Calculated properties

| crystal | space group | system | functional | remark | mean electron mass [electron masses] |
|---|---|---|---|---|---|
| Mg₂Sn₂Pb₄Te₇S | P1 | - | DFT-r2SCAN | - | 0.25 |
| CoSeBr | C2/m | 2D form, 4-layer stack | HISS | - | 0.45 |
| Be₃MgPo₄ | P4̄3m | - | DFT-r2SCAN | - | 0.11 |
| GaSn₂CuO₄ | C2/m | - | mBEEF | - | 0.71 |
| HgRb₂GeSe₄ | I4̄2m | - | r²SCAN+D3(BJ)+SOC | - | 0.48 |
| GaIn₂P₂Sb | Cm | - | r²SCAN+SOC | doubtful: the gap is so narrow that the bands may be inverted | 0.05 |
| Rb₂TeO₂F₄ | C2/m | - | DFT-r2SCAN | - | 0.82 |
| Cd₃Mg₂Se₂Te₃ | I4̄m2 | - | optPBE-vdW | - | 0.12 |
| RbLi2SbBr6 | R-3 | - | DFT-PBEsol | - | 0.72 |
| GaScAlN2P | Cm | - | DFT-r2SCAN | - | 0.37 |
| LiNbOsSn | F-43m | - | rev-vdW-DF2 | doubtful: the gap is so narrow that the bands may be inverted | 0.34 |
| Sn₂O₃ | R3̄ | 2D form, 2-layer stack | r²SCAN+rVV10 | - | 0.82 |
| LiLuSeS | P1 | - | r²SCAN+rVV10 | doubtful | 0.42 |
| InSbS₃ | C2/m | 2D form, 1L | r²SCAN+D3(BJ)-ATM | - | 0.55 |
| CsKSr2STe2 | Cm | - | DFT-PBEsol | - | 0.27 |
| NbTaZnSr₃O₉ | P3m1 | - | DFT-PBEsol | - | 0.78 |